DFT results

According to PET-OMAD-S (machine-learned potential), a neutral vacant Ir site (Va_Ir) (next to 10 Ir and 2 Nb) in intermetallic NbIr₇ (space group Fm-3m) (32-atom cell, Nb-rich) has an energy of formation of 1.94 eV.
At the DFT-PBEsol level, the (001) facet of intermetallic MgLa₂ (space group Cmcm) (11.4 Å film) (remark: doubtful: the cells may differ in a second way, such as a distortion that only some of them made, so their differences needn't come from the stated change) shows an E_surf of 0.83 J/m².